Simulation summary

At the r2SCAN level, SrNi2Sn (space group Pmma) shows a real relative permittivity (n² − k²) at 633 nm of -4.9 and an imaginary dielectric function ε2(633 nm) of 14.